First-principles data

At the DFT-PBEsol level, Tc5Ge2As2 in C2/m shows a shear modulus of 78 GPa and a Young's modulus of 204 GPa.
At the DFT (r2SCAN) level, ordered Sn0.5Ge0.5Te0.5Se0.5 in Cm shows a net magnetic moment of 0.00 μB/atom.
At the DFT (r2SCAN) level, Al4Ir in C2/m shows a volume of 15.9 Å³/atom.
At the r²SCAN+rVV10 level, ThW6Te8 in R-3 shows a volume of 24.9 Å³/atom.
According to RPBE, Ba8Fe7GaSi4O28 in P2 (compare: mixture) has a band gap in RPBE of 0.66 eV.
According to r²SCAN+rVV10, As5In7S3 in Cm has a formation energy of -0.46 eV/atom.
At the hybrid DFT (HSE06) level, AlCd2CuSe4 in I-42m shows a computed least direct gap of 1.80 eV.
At the HSE06+D3 level, boron oxide (B2O3) in P212121 shows a formation energy of -2.43 eV/atom. When B2O3 (amorphous) is measured, the formation enthalpy is -297.6 kcal/mol, or -2.581 eV/atom (298 K, glass).
At the DFT (r2SCAN) level, ErH6Ir in R-3m (remark: 4f moments left out) shows a net magnetic moment of 0.00 μB/atom.
According to r²SCAN+rVV10, Sn4AsP3 in P-3 has a net magnetic moment of 0.00 μB/atom.
According to r²SCAN+U, Mg3NiSi2O8 in R-3m has a bulk modulus of 200 GPa.
According to DFT (r2SCAN), Ni3Sc12N12H2 in Immm (remark: the magnetic order is undecided) has a net magnetic moment of 0.03 μB/atom.
According to Boltzmann equation in r²SCAN+rVV10, Cs2SnTe4Zn in I-42m has a share of the lattice thermal conductivity that is tunnelling between modes at 300 K by the Boltzmann equation in r2SCAN of 6.11 %, a ratio of the best direction's lattice thermal conductivity to the worst's at 300 K by the Boltzmann equation in r2SCAN of 2.45, a lattice thermal conductivity in its worst direction at 300 K by the Boltzmann equation in r2SCAN of 0.79 W/(m K), a mean width of the phonons, as a share of their frequency, at 300 K by the Boltzmann equation in r2SCAN of 2.46 % and a mean lattice thermal conductivity in r2SCAN with dispersion forces at 300 K of 1.17 W/(m K).
According to r²SCAN+U, Mo2O6Sn in P21/c has a bulk modulus of 229 GPa.
At the r²SCANh level, LaS3Sb in P21/c shows a static dielectric constant of 21.8.
According to r²SCAN+U, Hg2Ni3O8Te in R-3m has a shear modulus of 34 GPa and a Young's modulus of 93 GPa.